{"compound": "Ru(0001) + 4.0 Cl nm⁻² (terrace)", "system": "etch step *RuCl + *Cl → RuCl2(g) (the Ru is an adatom, and takes Cl from the terrace), periodic surface cell, 1.01 nm² in area", "method": "RPBE//r2SCAN+rVV10", "remark": "not checked against measurements", "ΔE_r to the lowest-energy adsorbed product found [eV]": 0.04}
{"compound": "bare Mo(110)", "system": "reaction InMe3 → InMe2* + Me* (InMe3 = trimethylindium) at a full inhibitor layer of butanethiol (bound by BuSH → C4H9S* + ½ H2; 5.9 per nm²), less one molecule per cell,, 1.54 nm² cell", "method": "rev-vdW-DF2//r2SCAN+rVV10", "remark": "not checked against measurements; other bonds change too; the inhibitors move aside, over an unknown barrier", "E(adsorbed products) − E(separated reactants) [eV]": -1.33}